Computed values

Formula, System, Theory, Remark, "Gain ΔNs in sphere-integrated s-state occupation, referenced to the same atom in the defect-free system"
amorphous In-Ga-O with In:Ga = 1:2, "Ga atom (with a share of the trapped electrons; neighbours O at 1.84, 1.90 and 1.93 Å; nearest metal Ga at 2.64 Å; 1.62 Å from the defect) at an O vacancy (charge 0; the missing O was bonded to 1 In and 3 Ga; nearest metals Ga at 1.6 Å, Ga at 1.7 Å, Ga at 2.3 Å, In at 2.7 Å and Ga at 3.2 Å)", r²SCAN, a learned potential made the glass, 0.07